DFT results

Within PBEsol on HSE06 geometries, the H-Na pair (H_i–Na_Mg) in MgO (No. 225) (charge -1, spin 1/2, about C3v symmetry, nucleus: Mg with 1 H at 1.86 Å and 6 O at 2.09 to 2.19 Å, 1.86 Å from the atom with the most spin, mean of 3 alike) (remark: this charge is never the stable one; the isotropic part lacks core polarization) is found to have an isotropic ²⁵Mg hyperfine coupling a of 0.04 MHz and an axial ²⁵Mg hyperfine coupling b (A∥ = a + 2b) of -0.76 MHz.